A v(N)^{0} center (site 2 of 2) in β-silicon nitride [P63/m, hexagonal] (supercell of 28 atoms) was studied in PBEsol, where its calculated largest gap near EF equals 1.123 eV and its calculated gap between the highest occupied and lowest unoccupied levels equals 0.000 eV. Experimentally, undoped Si3N4 (amorphous) has a band gap of 5.0 eV (298 K). zinc-blende cadmium sulfide was studied in PBEsol, where its modulus of rigidity (Hill average) equals 17.39 GPa, its Young's modulus (Voigt–Reuss–Hill average) equals 47.71 GPa, its elastic modulus C11 equals 74.45 GPa, its elastic modulus C12 equals 55.64 GPa, its elastic modulus C44 equals 26.23 GPa and its Hill-averaged Poisson ratio equals 0.372. As measured, CdS (P63mc) has a Young's modulus of 41 GPa (polycrystal, 298 K) and a Poisson's ratio of 0.38. As measured, CdS (hexagonal, P63mc) has a shear modulus of 15 GPa (293 K, polycrystal average from single-crystal data).